Relaxed structures from a DFT study of the gas-phase reaction Mo(CO)5 + Si(OH)(CH3)(OSiH3)2 → MoH(OSi(CH3)(OSiH3)2)(CO)5; second reactant: a molecular model of a silanol beside a methyl, surface modeled: a low-k organosilicate

They can include metastable forms and fragments. Learned potentials proposed many of the starting structures.

A free molecule (6 C, 10 H, 1 Mo, 8 O and 3 Si atoms, singlet), relaxed in ωB97X-D3(BJ):
28
pbc="F F F"
Mo 0.499 2.005 0.327
C 1.562 -2.754 0.084
H 1.719 -3.005 1.144
H 1.153 -3.642 -0.423
H 2.542 -2.523 -0.36
Si 0.41 -1.315 -0.074
O 0.944 -0.004 0.664
O 0.141 -0.988 -1.673
Si -0.789 -1.657 -2.844
H -2.232 -1.494 -2.533
H -0.484 -0.957 -4.117
H -0.486 -3.105 -2.992
O -1.074 -1.758 0.512
Si -1.837 -1.463 1.925
H -3.008 -2.367 2.032
H -0.932 -1.681 3.084
H -2.32 -0.055 1.978
C 1.117 1.777 -1.668
O 1.461 1.701 -2.744
C -0.391 3.758 0.432
O -0.932 4.774 0.505
C -1.359 1.441 -0.444
O -2.367 1.184 -0.897
C 2.43 2.35 1.071
O 3.476 2.533 1.468
C -0.009 1.905 2.367
O -0.241 1.822 3.471
H 1.007 3.517 -0.294
